crystal; symmetry; theory; computed VBM-to-CBM gap of the insulating spin channel [eV]
K2MgU2Te6; C2/m; r2SCAN+rVV10; 2.12
MgMn4S8; F-43m; r2SCAN; 1.26
Mn5Co6Ge; Immm; r2SCAN; 0.98
Ca2LaMn2O7; I4/mmm; r2SCAN+U; 3.15